Simulation summary

* Ag(100)|MgO|MgO|NiO at −0.4% strain: PBE work function 4.18 eV, ordering energy 136 meV, film's stress -0.699 N/m, work of separation 0.402 J/m²
* potassium gadolinium oxide (K7GdO5) (P1, no. 1): r2SCAN formation energy -1.67 eV per atom
* InZnIO6 (P42nm, no. 102): HSE06+D3 calculated least direct gap 2.69 eV, density 6.49 g/cm³, energy above competing phases 41 meV/atom
* lanthanum uranium telluride (LaUTe2) (P4/mmm, no. 123): r2SCAN magnetic moment 0.00 μB per atom
* CaCdSi (P63/mmc), (0001) surface: r2SCAN work function 1.71 eV
* hafnium nickel silicide (HfNi2Si2) (I4/mmm, no. 139): PBEsol volume 13.2 Å³ per atom
* K3Na3La4O9 (R3m): r2SCAN calculated least direct gap 2.17 eV
* Sc2SeS2 (C2/m): G₀W₀@r²SCAN calculated band gap by G0W0 1.96 eV
* Ca26PoS27 (I4/mmm): r2SCAN density 2.78 g/cm³, cohesive energy 4.85 eV/atom
* WP2 (tungsten diphosphide) (Cmc21, no. 36): r2SCAN formation energy -0.41 eV per atom
* actinium rhodium aluminum silicide (AcRhAlSi2) (I4mm, no. 107), (100)-oriented surface: r2SCAN surface energy 1.17 J/m²
* rock-salt scandium antimonide: r²SCAN+rVV10 density 5.50 g/cm³, cohesive energy 4.64 eV/atom, states at Fermi level 0.15 per eV per atom; vs experiment: cohesive energy 4.01 eV per atom (heats of formation)